crystal, symmetry, functional, result
Ca(VO)₂(PO₄)₂, "Fdd2, #43", r²SCAN+U, mass per unit volume 3.63 g/cm^3; E_hull (compound itself excluded from the hull) -18 meV atom⁻¹
CaCuSb, "P6₃/mmc, #194", r²SCAN+rVV10, mass per unit volume 5.43 g/cm^3; E_hull (compound itself excluded from the hull) -58 meV atom⁻¹; cohesive energy (E_coh) 3.83 eV atom⁻¹; DOS at the Fermi level 0.03 per eV per atom
NaAlTe₂, "I4/mcm, #140", r²SCAN+rVV10, mass per unit volume 4.41 g/cm^3; E_hull (compound itself excluded from the hull) -4 meV atom⁻¹; cohesive energy (E_coh) 3.27 eV atom⁻¹
BaGa₂Te₄, "I422, #97", r²SCAN+rVV10, mass per unit volume 5.37 g/cm^3; E_hull (compound itself excluded from the hull) 7 meV atom⁻¹; cohesive energy (E_coh) 3.54 eV atom⁻¹